DFT results

TaTiW4Mo2 (P-4m2); PET-MAD-S 1.6 (machine-learned potential); volume: 16.1 Å3/atom
KZn4P2As (No. 123); DD-r2SCANH; calculated E_gap: 1.17 eV
MgAg2Te2 (No. 164); DFT-LDA; lowest optical phonon frequency at Γ (imaginary shown as negative): 69.20 cm⁻¹
In3GaSe3S (R3m), +4.5% shear strain between [1-100] and [0001]; PBE0; calculated E_gap: 1.86 eV
Hg3Sn2Se4Te (R3m); HSE03 (remark: doubtful); density of electronic states g(E) within roughly 0.2 eV on either side of the Fermi level: 0.303 states/eV per atom
MAX-phase Nb2GaC, -0.75% biaxial strain in the (0001) plane; HSE; calculated E_gap: 0.00 eV
YScAuAg (F-43m); GGA-PBEsol; C44: 25.54 GPa; unscreened plasma energy averaged over polarisation directions: 4.170 eV; mean ρ0 × λ over crystal directions: 14.14 10⁻¹⁶ Ω m²; Voigt-Reuss-Hill Poisson ratio ν_VRH: 0.379; polycrystalline P-wave velocity: 3.815 km s⁻¹; polycrystalline shear wave velocity: 1.683 km s⁻¹
LiCuGa2Se4 (No. 82), +1.5% uniaxial strain along [110], other dimensions held; GGA-PBEsol (remark: doubtful); mean clamped-ion dielectric constant: 8.501; isotropically averaged refractive index n(λ → ∞): 2.916
Ge3SnO8 (Cmmm); GGA-PBEsol (remark: without LO-TO splitting); highest Γ-point phonon frequency: 803 cm⁻¹
YZn3Ni2 (No. 65); PBEsol+SOC; density of electronic states g(E) within roughly 0.2 eV on either side of the Fermi level: 0.578 states/eV per atom
TiNiSb (No. 129); r²SCAN; D_calc: 7.613 g/cm³; mean nearest-neighbor separation: 2.618 Å; lattice constant a: 4.013 Å; lattice parameter c: 6.186 Å; average Ni-site bond length (12 nearest neighbors): 2.708 Å
Cu3Te2 (No. 164), on the lattice of Ag3Te2; HISS; calculated E_gap: 0.00 eV
Cu2Sc2STe3 (No. 5), +1.5% biaxial strain in the (100) plane; r2SCAN+D3(BJ); volume: 23.2 Å3/atom
V2AlZn5 (No. 21); GGA-PBEsol; density of electronic states g(E) within roughly 0.2 eV on either side of the Fermi level: 0.755 states/eV per atom; near-EF spin polarization: -11.99 %; largest atomic spin magnetic moment: 1.794 μB
ScInW2O8 (No. 164), at 4 GPa; r²SCAN; volume: 16.5 Å3/atom
Zr2Ir3Cd2 (No. 166), -2.4% uniaxial strain along [1-100]; r²SCAN; density of electronic states g(E) within roughly 0.2 eV on either side of the Fermi level: 0.472 states/eV per atom; strain energy per atom: 5.787 meV per atom; axial stress under uniaxial loading (tensile positive): -4.143 GPa